With DFT-r2SCAN, we obtain for PbMn2S6 in P-31m (remark: not the ground state) a magnetization M of 0.5 μ_B/atom.
With WC, we obtain for FeNaF₃ in Cmcm a magnetization M of 0.8 μ_B/atom.